[optB88-vdW//rev-vdW-DF2] reaction AlH3(N(CH3)3)* → AlH2(N(CH3)3)* + H* on Al/Cu-terminated θ-CuAl2(101) (remark: the same calculation in rev-vdW-DF2 missed its lab check; a bond is so stretched that an adsorbate may be little more than its pieces; the path may not begin at the reactant's pose; it probably has a faster way to split): reaction barrier measured from the adsorbed reactant = 0.27 eV
[PBEsol on HSE06 geometries] magnesium monoxide in No. 225, Sc_{Mg}–Sc_{Mg} center, charge 0, spin 1, about D2h symmetry, nucleus: Mg with 6 O at 2.08 to 2.15 Å, 2.95 Å from the atom with the most spin, mean of 4 alike: ²⁵Mg nuclear quadrupole coupling constant = -1.03 MHz, net spin within the atom's Voronoi cell = 0.022 electrons
[DD-RSH-CAM] magnesium aluminium oxide spinel, Cd_{Al} defect: distance between Cd and its nearest neighbor O in the +1 charge state = 2.10 Å, displacement of Cd from the lattice site in charge state +1 = 0.00 Å, distance between Cd and its nearest neighbor O in the 0 charge state = 2.11 Å, displacement of Cd from the lattice site in charge state 0 = 0.00 Å, distance between Cd and its nearest neighbor O in the -1 charge state = 2.19 Å, displacement of Cd from the lattice site in charge state -1 = 0.00 Å
[r2SCAN molecular dynamics] hydroxylated monoclinic HfO2(-111), with 2.3 terminal OH, 2.3 bridging OH and 2.3 H2O per nm², recoil ejection of H from the surface, kick along the outward normal to the H atom, which has 1 H-O bond to the surface and is outermost, 1.31 nm² cell at 0 K, one trajectory after a recoil of 5.961 eV: rise in potential energy 1.68 fs into the simulation = 1.73 eV, rise in potential energy 3.88 fs into the simulation = 3.91 eV, rise in potential energy 7.79 fs into the simulation = 4.94 eV, rise in potential energy 14.72 fs into the simulation = 5.24 eV, rise in potential energy 22.02 fs into the simulation = 5.27 eV, rise in potential energy 29.37 fs into the simulation = 5.25 eV
[r2SCAN+rVV10 on rev-vdW-DF2 geometries] bare (0001) surface of θ-TaN ending in an Ta layer, ordered monolayer of the phosphonic acid C6H7O3P (R-PO(OH)2 → RPO3H* + ½ H2, R = phenyl), 4.48 molecules per nm², 2 per cell (remark: this kind of calculation missed its lab check; such changes were mostly too negative; a packing with broken molecules is lower, so the layer may not last): work function change upon coating = -3.49 eV
[HSE06 ΔSCF on r2SCAN+rVV10 geometries] clean GaN(10-10) surface, Si atom (in Cl3Si; bonded to 3 Cl, and to N of the surface) of reacted SiCl4 (split into Cl3Si (on Ga and N) and Cl (on Ga)), coverage 1.01 per nm² (remark: its lab check passed, but had no case like this; other products may be lower): binding energy Eb of the silicon 2p3/2 level with respect to the vacuum level of the surface without adsorbates (calibrated to one measured line) = 108.32 eV
[HISS + transition-state theory with a kT/h prefactor] an N dangling bond (backed by two Si and one Al) near the interface of Si3N4 on the polar faces of Al0.25Ga0.75N, 1.2 Å into the amorphous Si3N4 from interface 1, the metal face, (0001), of Al0.25Ga0.75N against Si3N4, total charge 0, reaction: N-H → bare N + H on a nearby anion (remark: one path at one site in one model; not checked against measurements): order of magnitude, log10(k/s⁻¹), of the forward rate with zero-point vibrational energy correction at 125 °C = 1.8, order of magnitude, log10(k/s⁻¹), of the forward rate with zero-point vibrational energy correction at 400 °C = 6.6, log10 of the backward rate constant in s⁻¹, including ZPE correction, at 125 °C = 2.0, log10 of the backward rate constant in s⁻¹, including ZPE correction, at 400 °C = 6.7
[r2SCAN+rVV10] bare monoclinic ZrO2(-111), O atom (bonded to C, and to Zr of the surface) of intact adsorbed EtCOOH, coverage 0.75 per nm² (remark: at best metastable, as a reacted form is lower; a bond of the surface opens): bond distance R(O–C) = 1.33 Å, distance from adsorbate O to the bonded surface Zr atom = 2.05 Å, height z (z = 0 at the top heavy atom of the adsorbate-free surface) = 0.7 Å
[r2SCAN ΔSCF] zinc-blende gallium monoarsenide in No. 216, S_{As}–Cu_{Ga} center, charge -1, atom: As with 1 Cu at 2.37 Å and 3 Ga at 2.42 to 2.43 Å, 2.4 Å from the defect (remark: such values missed their lab check; one k-point can split like atoms by about 0.3 eV): As 3d core-level shift (CLS) referenced to the ideal bulk crystal = -0.69 eV, initial-state contribution to the As 3d core-level shift relative to the perfect crystal = -0.70 eV, final-state contribution to the As 3d core-level shift relative to the perfect crystal = 0.01 eV
[transition-state theory with Eckart tunneling on ωB97M-V//ωB97X-D3(BJ)] the gas-phase silylation Ir(acac)(cod) + SiH2Cl2 → Ir(SiHCl2)(cod) + Hacac, Hacac: acetylacetone (enol), acac: acetylacetonate, cod: 1,5-cyclooctadiene (remark: not checked against measurements): log10 rate constant (cm3 molecule-1 s-1, 100 °C, high-P limit) = -22.5, log10 rate constant (cm3 molecule-1 s-1, 200 °C, high-P limit) = -19.9, log10 rate constant (cm3 molecule-1 s-1, 300 °C, high-P limit) = -19.0, log10 rate constant (cm3 molecule-1 s-1, 400 °C, high-P limit) = -18.4
[r2SCAN] amorphous In-Ga-Zn oxide (In:Ga:Zn = 2:1:3), O atom (bonded to 1 In, 1 Ga and 1 Zn; 2.92 Å from the defect) at an O vacancy holding one H (charge -1; as H on metal; the missing O was bonded to 2 In and 1 Ga; nearest metals Ga at 2.0 Å, In at 2.4 Å, In at 2.4 Å, Zn at 3.1 Å and Ga at 3.1 Å) (remark: not checked against measurements; a learned potential made the glass; it may ionize in a larger cell; metals trap two of the electrons, and in HSE06 such forms are almost never as stable as charge +1; includes a lasting rearrangement of the glass; without the cell's charged background, about 0.2 eV higher per unit of positive charge; with the core hole its sign may differ): initial-state O 1s core-level binding energy shift relative to the O average in the defect-free film = 0.08 eV, O 1s binding energy shift without final-state effects, relative to the same atom in the absence of the defect = -0.15 eV
[r2SCAN] titanium(III) nitride in No. 225, ordered alloy formed by replacing 1 out of every 8 N atoms with Si, neutral Ti8N7Si cell of symmetry Fm-3m, in tension along [100], other stresses relaxed: E_strain at tensile strain ε = 1% = 1.5 meV/atom, E_strain at tensile strain ε = 2.5% = 8.8 meV/atom, E_strain at tensile strain ε = 5% = 31.8 meV/atom, E_strain at tensile strain ε = 7.5% = 64.9 meV/atom, E_strain at tensile strain ε = 10% = 104.8 meV/atom, E_strain at tensile strain ε = 12.5% = 148.4 meV/atom
[RPBE] alpha-elemental iron, Ge_{Fe} defect (remark: this method missed its lab check): change in defect formation energy at -1.5% volumetric strain under hydrostatic deformation = 78 meV, change in defect formation energy at +1.5% volumetric strain under hydrostatic deformation = -83 meV, formation energy shift under -2% in-plane biaxial strain on (110) = 122 meV, formation energy shift under +2% in-plane biaxial strain on (110) = -117 meV, ΔEf at -1% strain under uniaxial stress along [100] = 15 meV, ΔEf at +1% strain under uniaxial stress along [100] = -18 meV
[rev-vdW-DF2] C2H5SH* on clean IrO2(110), coverage 0.83 per nm², reacted: split into C2H5S (on Ir) and H (on O), 1 S-H bond opened (remark: the same calculation in r2SCAN+rVV10 missed its lab check; the thin slab distorts; other products may be lower): reactive adsorption energy E_ads vs. gas-phase adsorbate (more negative = stronger binding) = -3.38 eV
[PBEsol] Si0.5Ge0.5(100)-(2×1):H (one H bonded to each dimer atom), band of the symmetric C-H stretch of CH3 bonded to C (3 modes per cell) at the reacting site after the step Si-H* + Hf(NEtMe)4 → Si-Hf(NEtMe)3* + HNEtMe, 1.2 nm² cell (remark: one random arrangement of the alloy; the product may have lower forms): ⟨d⟩ of the stretching bonds = 1.103 Å
[LDA] BaZrO3 (perovskite, 8 f.u.) with Zr-for-Ba substitution (×1) and Ba vacancy (×1), lowest arrangement found, stress-free, space group Pmm2, pseudocubic axes a ≤ b ≤ c (remark: not checked against measurements): cell length a = 4.072 Å, unit-cell dimension b = 4.103 Å, c = 4.123 Å, formula unit volume Vfu = 68.89 Å3, average M–X–M angle between connected octahedra = 161.4 deg
[LAK with a full core hole on r2SCAN geometries] amorphous In-Ga-Zn oxide (In:Ga:Zn = 1:4:1), O atom (neighbours Ga at 1.80 Å (which has 4 O), Ga at 2.03 Å (3 O), In at 2.11 Å (5 O); 3.17 Å from the defect) at an O vacancy (charge 0; the missing O was bonded to 1 In and 3 Ga; nearest metals Ga at 1.5 Å, Ga at 2.0 Å, Ga at 2.4 Å, In at 2.5 Å and Ga at 3.2 Å) (remark: such values missed their lab check; a learned potential made the glass): O K-edge absorption onset shift relative to the same atom without the defect = -0.96 eV, E_centroid(with defect) − E_centroid(without defect) for the same atom's O K-edge absorption = 0.00 eV
[RPBE] C diffusion along the Σ7 (321)[-111] symmetric tilt grain boundary in bcc Mo (remark: the same calculation in r2SCAN missed its lab check): diffusion activation energy along [-111], including any defect formation = 0.48 eV, diffusion activation energy along [1-45], including any defect formation = 2.50 eV, change in diffusion activation energy from bulk to boundary (direction of lowest activation energy) = -0.76 eV, Qgb − Qv + E_seg (minimum over directions, E_seg < 0 for segregation) = -2.38 eV
[PBEsol on r2SCAN+rVV10 geometries] free-standing (010) slab of polar orthorhombic (Pca21) HfO2 with 6 cation layers, polar axis c, 2×1 cell, bare, doped with 2 Gd for Hf and 1 O vacancy per 53 Å² cell, dopants in the outermost cation layer at the face with the higher vacuum level before doping (remark: the same calculation in r2SCAN+rVV10 missed its lab check; includes the doped film's leaving its phase with the dopants in the middle): energy change on dopant segregation from the film center (negative if energetically preferred) = 0.276 eV per Gd
[r2SCAN + one-dimensional multiphonon theory with HSE06 coupling] alpha-Al2O3 in R-3c, interstitial Pt, net spin 1 μB at charge +1 and 0 μB at charge 0 (remark: one vibration describes it poorly; such values missed their lab check badly, and real capture can be far faster): direct non-radiative multiphonon capture cross-section for holes at 300 K, defect initially in charge state 0 = 3.5e-19 cm²
[r2SCAN+rVV10] α-AlF3(01-12) at its fivefold-coordinated site, ligand transfer F* + SOCl2 → Cl* + SOFCl, which hands Cl to a top Al atom (originally bonded to 5 F), 1.92 nm² cell (remark: not checked against measurements): E_ads before reaction (negative = bound) = -1.51 eV, reaction energy before product desorption, relative to the separated reactants = -0.08 eV
[rev-vdW-DF2] CoCp(CO)2 adsorbed on Si-terminated CoSi2(111) precovered with 5.4 CH3 per nm², 1.49 nm² cell (remark: the surface itself rearranges): longest C–C bond in the adsorbed species = 1.52 Å, largest C-O bond length inside the adsorbate = 1.29 Å
[HSE06] zinc-blende carborundum, N_{i} defect, charge +1, 2 unpaired electrons (remark: from a small supercell, whose images affect the defect strongly): N self-force constant along the softest principal axis = 8.0 eV/Å², middle eigenvalue of the on-site force-constant matrix of N = 30.1 eV/Å², on-site force constant of N along the stiffest direction = 56.3 eV/Å²
[r2SCAN] amorphous 10:1:1 indium-gallium-zinc oxide, In atom (bonded to 5 O; 2.76 Å from the defect) at an O vacancy (charge +2; the missing O was bonded to 4 In; nearest metals In at 2.2 Å, In at 2.4 Å, In at 2.7 Å, In at 2.8 Å and In at 3.5 Å) (remark: not checked against measurements; a learned potential made the glass; without the cell's charged background, about 0.2 eV higher per unit of positive charge; with the core hole its sign may differ): initial-state In 1s core-level binding energy shift relative to the In average in the defect-free film = 0.65 eV, In 1s binding energy shift without final-state effects, relative to the same atom in the absence of the defect = 0.42 eV
[TASK on r2SCAN+rVV10 geometries] γ-InSe in space group R3m with Si on 2% of its In sites, N(Si) = 3.4×10²⁰ cm⁻³, bulk layered crystal, periodic array of neutral dopants, site beside 3 Se and 1 In (in its layer's lower half, along z), at the undoped r2SCAN+rVV10 lattice, site symmetry 3m, no spin-orbit coupling (remark: the same calculation in HSE06 missed its lab check; another form is close in energy, and other methods may prefer it): rigid-band blue shift of the absorption edge of the undoped host at the same electron density = 0.752 eV, optical effective mass for the same electron doping modeled by a rigid Fermi-level shift in the undoped host = 0.362 m0, unscreened plasmon energy of the undoped host at matched electron density in the rigid-band approximation (RBA) = 1.14 eV
[r2SCAN+rVV10] amorphous Si2N2O with 1.7 NH2, 3.4 OH and 3.4 NH per nm², reaction NH2* + MeOH → OMe* + NH3 (surface group's replacement), 1.18 nm² cell (remark: one patch of a glass that a learned potential made): calculated energy gap of the unreacted thin slab including surface states = 4.44 eV
[BEEF-vdW on rev-vdW-DF2 geometries] adsorbate-free rutile-type TiO2(110), ordered monolayer of the phosphonic acid C11H25O4P (R-PO(OH)2 → RPO3H* + H*, R = 11-hydroxyundecyl, H* on a surface anion) (remark: not checked against measurements; sensitive to the slab's thickness; a small difference, which magnifies errors; at one density or more, protons moved, so the layer isn't quite the equation's product): reaction energy ΔEr per molecule inserted into the monolayer (from 2.61 to 3.49 molecules/nm², negative if downhill) = -2.1 eV
[PW6B95-D3(BJ)//ωB97X-D3(BJ)] reactant-side complex (gas-phase protolysis, RhCl(CO)2 + CH3SH → Rh(CH3S)(CO)2 + HCl), singlet (remark: not checked against measurements): enthalpy relative to the separated reactants at 298 K = -128.3 kJ mol⁻¹
[LAK on r2SCAN geometries] amorphous 3:2:1 indium-gallium-zinc oxide, O atom (bonded to 2 In and 2 Ga; 3.62 Å from the defect) at an O vacancy (charge +2; the missing O was bonded to 3 In and 1 Zn; nearest metals In at 2.3 Å, In at 2.3 Å, Zn at 2.5 Å, In at 2.5 Å and Ga at 3.4 Å) (remark: such values missed their lab check; a learned potential made the glass; includes a lasting rearrangement of the glass): ¹⁷O quadrupolar coupling constant C_Q = -1.56 MHz
[r2SCAN] non-crystalline Ga-Zn oxide of metal composition Ga:Zn = 1:5, O atom (bonded to 1 Ga and 3 Zn; 3.78 Å from the defect) at an O vacancy holding one H (charge -1; as H on metal; the missing O was bonded to 1 Ga and 3 Zn; nearest metals Zn at 1.6 Å, Zn at 2.2 Å, Zn at 2.2 Å, Ga at 2.3 Å and Zn at 3.3 Å) (remark: not checked against measurements; a learned potential made the glass; it may ionize in a larger cell; metals trap two of the electrons, and in HSE06 such forms are almost never as stable as charge +1; without the cell's charged background, about 0.2 eV higher per unit of positive charge; with the core hole its sign may differ): initial-state O 1s core-level binding energy shift relative to the O average in the defect-free film = -0.06 eV, O 1s binding energy shift without final-state effects, relative to the same atom in the absence of the defect = 0.02 eV
[r2SCAN+rVV10 + transition-state theory with a kT/h prefactor] ordinary near-interface As–As bond in Al2O3/In0.5Ga0.5As(001) (As-terminated substrate), 1.2 Å into the In0.5Ga0.5As from interface 1, the upper As-terminated (001) face of In0.5Ga0.5As against Al2O3, total charge 0, reaction: among the atoms of As-As + HCl, a step that breaks As-As and As-H and forms As-As and As-H (remark: one path at one site in one model; a more direct path may be much lower; not checked against measurements): order of magnitude, log10(k/s⁻¹), of the forward rate with zero-point vibrational energy correction at 125 °C = -6.5, order of magnitude, log10(k/s⁻¹), of the forward rate with zero-point vibrational energy correction at 400 °C = 1.7, log10 of the backward rate constant in s⁻¹, including ZPE correction, at 125 °C = -16.0, log10 of the backward rate constant in s⁻¹, including ZPE correction, at 400 °C = -4.0
[DD-PBE0 on HSE06 geometries] bixbyite diindium trioxide, Zn_{In}–N_{O} center, charge -1, spin 1/2, on the In site with 6 O at a mean 2.19 Å, about C1 symmetry, nucleus: In with 1 N at 2.11 Å and 5 O at 2.20 to 2.23 Å, 2.11 Å from the atom with the most spin (remark: the isotropic part lacks core polarization): isotropic part of the ¹¹⁵In hyperfine interaction = -219 MHz, axial component of the ¹¹⁵In hyperfine tensor, (A∥ − a_iso)/2 = -2.74 MHz